According to r2SCAN+U, a random alloy of Bi2Fe0.5Al3.5O9 (Pbam) has an energy of formation of -2.60 eV per atom.
According to DFT (r2SCAN), Y2MoCrSi2C (Cm, no. 8) has an energy of formation of -0.61 eV per atom.
At the DFT (r2SCAN) level, a random substitutional alloy of ZnSi(As0.625P0.375)2 (I-42d, no. 122) shows an energy of formation of -0.32 eV per atom.
At the DFT (r2SCAN) level, a random alloy of Zr1.25Y3.75Si3 (P63/mcm) shows an energy of formation of -0.74 eV per atom.
According to DFT (r2SCAN), a random substitutional alloy of Zn2MoO4(Se0.2Te0.8O3) (P2_1, no. 4) has an energy of formation of -1.68 eV per atom.
According to DFT (r2SCAN), calcium indate (Fd-3m, no. 227) has an energy of formation of -2.25 eV per atom.
At the r2SCAN+rVV10 level, trigonal GST shows an energy of formation of -0.07 eV per atom. In experiments on it, the formation enthalpy is -96.16 kJ/mol (layered tetradymite-like, 298 K, silver-saturated, extrapolated from 455-505 K, EMF of galvanic cells).
At the DFT (r2SCAN) level, a random alloy of LaIn0.25Sc0.75O3 (Pnma) shows an energy of formation of -3.57 eV per atom.
At the r2SCAN+rVV10 level, a random substitutional alloy of CuAl(Te0.375S0.625)2 (I-42d, no. 122) shows an energy of formation of -0.70 eV per atom.
According to r2SCAN+rVV10, a random substitutional alloy of Ti0.897Zr0.103S2 (P-3m1, no. 164) has an energy of formation of -1.54 eV per atom.
At the r2SCAN+rVV10 level, TaTcS4 (Pm, no. 6) shows an energy of formation of -1.05 eV per atom.
According to DFT (r2SCAN), a random substitutional alloy of NiSiGe (Ge fraction 0.25) (Pnma, no. 62) has an energy of formation of -0.41 eV per atom.
According to DFT (r2SCAN), MnCoAl2 (P4/mmm) has an energy of formation of -0.41 eV per atom.
At the r2SCAN+rVV10 level, a random substitutional alloy of Bi4Ge0.5Sn0.5Te7 (P-3m1, no. 164) shows an energy of formation of -0.25 eV per atom.
According to r2SCAN+rVV10, a random substitutional alloy of ZnSn0.125Ge0.875As2 (I-42d, no. 122) has an energy of formation of -0.22 eV per atom.
According to DFT (r2SCAN), SrMg4Ag2 (P42/mnm) has an energy of formation of -0.20 eV per atom.
At the r2SCAN+U level, a random alloy of ZnVCrO4 (I41/a) shows an energy of formation of -2.29 eV per atom.
According to DFT (r2SCAN), a random substitutional alloy of Ba(Mg0.25Ag0.75)2Ge2 (I4/mmm, no. 139) has an energy of formation of -0.41 eV per atom.
According to r2SCAN+rVV10, a random substitutional alloy of HgSeTe (Te fraction 0.881) (P3_221, no. 154) has an energy of formation of -0.16 eV per atom.
At the DFT (r2SCAN) level, a random substitutional alloy of Al3.5In0.5C3 (R-3m, no. 166) shows an energy of formation of -0.03 eV per atom.
According to r2SCAN+U, a random substitutional alloy of CaV0.625Sn0.375O3 (Pnma, no. 62) has an energy of formation of -2.79 eV per atom.
According to DFT (r2SCAN), a random substitutional alloy of Mo0.733V0.267B (Cmcm, no. 63) has an energy of formation of -0.63 eV per atom.
According to DFT (r2SCAN), a random alloy of PtPdAl3 (P-3m1) has an energy of formation of -0.94 eV per atom.
According to r2SCAN+rVV10, TlUO3Cl (P21/m) has an energy of formation of -2.55 eV per atom.
At the DFT (r2SCAN) level, pyrochlore yttrium iridate shows an energy of formation of -2.30 eV per atom.
At the r2SCAN+rVV10 level, gadolinium ditelluride (P4/nmm, no. 129) shows an energy of formation of -1.40 eV per atom.
At the r2SCAN+U level, a random substitutional alloy of NiMn0.5Rh0.5F6 (R-3, no. 148) shows an energy of formation of -2.21 eV per atom.
According to r2SCAN+rVV10, a random alloy of Ti0.744Zr0.256S2 (P-3m1) has an energy of formation of -1.57 eV per atom.
At the r2SCAN+rVV10 level, GaTaBr6 (C2/m, no. 12) shows an energy of formation of -0.90 eV per atom.
At the r2SCAN+rVV10 level, CaSn2P2 (R-3m) shows an energy of formation of -0.61 eV per atom.
According to DFT (r2SCAN), a random substitutional alloy of Zr0.233Y0.767N (Fm-3m, no. 225) has an energy of formation of -1.96 eV per atom.
According to r2SCAN+rVV10, YBiSe3 (R3m) has an energy of formation of -1.28 eV per atom.